an O vacancy with added NH near the interface of amorphous Al2O3 on bixbyite In2O3(001), 0.0 Å into the bixbyite In2O3 from interface 1
functional: DFT-r2SCAN
remark: one site in one model; one charge is only metastable; the glass itself may hold the carrier; the same calculation in HSE06 missed its lab check
+1/0 transition level above the VBM of bixbyite In2O3: -0.04 eV